## Sc2Au2Tl(111) surface in #127
r2SCAN+rVV10 results
electron work function: 3.77 eV

## β-cadmium monouranate
DFT-r2SCAN results
bulk modulus B: 133 GPa